Computed values

Crystal & Theory & Remark & Shortest bond from adsorbate C to surface Pt [Å] & Shortest bond from adsorbate O to surface Pt [Å] & Longest C-H bond length within the adsorbate [Å] & Longest C-C bond length within the adsorbate [Å] & C-O bond length within the adsorbate [Å] \\
\hline
CH2CH(CH)O adsorbed on Pt(111) & rev-vdW-DF2 & some starts fell apart, so it may be short-lived & 2.02 & 1.99 & 1.11 & 1.55 & 1.40 \\